- Fe2Te3Se (Pm), neutral Se vacancy, 24-atom cell: PBE0 calculated largest energy gap near the Fermi level 1.751 eV, calculated energy gap between occupied and unoccupied states 1.751 eV
- (100) tetragonal Cl1 I1 Pb1 surface (P4/nmm), film thickness 11.8 Å: mBEEF E_vac − E_CBM 4.11 eV